crystal	space group	system	observed	functional	remark	result
CuSn2S4	Fd-3m, cubic	neutral S-on-Cu antisite defect (S_Cu), 28-atom host supercell	-	GGA-PBEsol	-	average DOS within approximately ±0.4 eV of the Fermi level 0.358 states/eV per atom
Ti3VO8	Immm, orthorhombic	neutral Ti-site vacancy (v_Ti) (site 2 of 2), 36 atoms per supercell, pure elements as reference	-	GGA-PBEsol	-	energy of formation 8.92 eV
MnS2O6F2	P-3	neutral Mn-on-S antisite, 33-atom cell	-	r2SCAN+rVV10	-	average nearest-neighbor outward relaxation at the defect site 0.203 Å; maximum host-atom displacement 0.281 Å
Hf2TaSi2	P4/mbm, tetragonal	-	-	GGA-PBEsol	-	wavenumber of the lowest-lying optical phonon at the Brillouin zone centre (negative if imaginary) 99.34 cm⁻¹
Pb6Se5	C2/m	Ga substituting for Pb (site 2 of 2), 1 in 18	-	PET-OMat-S (machine-learned potential)	-	substitution energy E_sub 0.25 eV
ilmenite-type LiNbO3	-	-	LiNbO3 (ferroelectric, R3c): optical gap 3.78 eV (direct, optical absorption)	DSH	-	calculated largest energy gap near the Fermi level 6.804 eV; calculated energy gap between occupied and unoccupied states 6.804 eV
CsKS	P4/nmm	-	-	GGA-PBEsol	without LO-TO splitting	highest Γ-point phonon frequency 187 cm⁻¹
SrRu2IrGa4	R-3m	neutral Sr vacancy, 32-atom cell, from the pure elements	-	PET-OMat-S (machine-learned potential)	-	energy of formation 2.80 eV
LaPSe	Pnma	-	-	GGA-PBEsol	-	atomic volume 23.9 Å³ per atom
ordered Cs0.5Rb0.5F2	Cmmm, orthorhombic	-	-	BLYP	-	calculated bandgap energy 0.00 eV
Co2AuSn4	R-3m	-	-	MACE-MPA-0 (machine-learned potential)	-	atomic volume 19.8 Å³ per atom
Ga4AlN4P	Imm2, orthorhombic	neutral N-on-P antisite defect (N_P), 50-atom host supercell	-	HSE	-	average DOS within approximately ±0.4 eV of the Fermi level 0.003 states/eV per atom